Crystal, Case, Theory, Remark, ¹⁷O C_Q [MHz], η_Q
a-InGaZnO₄ cooled at a rate of 270 × 10¹² K/s, "O atom (bonded to 1 In, 1 Ga and 1 Zn at 1.80 to 2.05 Å), defect-free, quenched sample 8", DFT-r2SCAN, such values missed their lab check; a learned potential made the glass, 4.33, 0.84